Computed values

LAK run on alpha-MgPd3, Cd_Pd (site 1 of 3), x_Cd = 16.7% finished: density of states within about 0.4 eV of the Fermi level = 0.273 states/eV per atom
DFT (PBEsol) run on O4PtRu (space group No. 65) finished: lattice constant a = 6.363 Å, lattice constant b = 6.364 Å, lattice constant c = 3.136 Å